## tetragonal ScNb₂Ga₂ (space group P4/mbm, tetragonal)
r²SCAN results
reflectance (450 nm): 45 %
reflectance (550 nm): 45 %
reflectance (633 nm): 46 %
reflectance (650 nm): 47 %

## Y2Ni4ZnSi3 (space group P-4m2)
r²SCAN results
reflectance (450 nm): 39 %
reflectance (550 nm): 54 %
reflectance (633 nm): 53 %
reflectance (650 nm): 53 %

## trigonal CaAgAu₂Zn₂ (space group P3̄m1, trigonal)
r²SCAN results
reflectance (450 nm): 73 %
reflectance (550 nm): 72 %
reflectance (633 nm): 71 %
reflectance (650 nm): 71 %

## hexagonal Ca₂RhZn₃ (space group P6₃/mmc, hexagonal)
r²SCAN results
reflectance (450 nm): 56 %
reflectance (550 nm): 60 %
reflectance (633 nm): 61 %
reflectance (650 nm): 62 %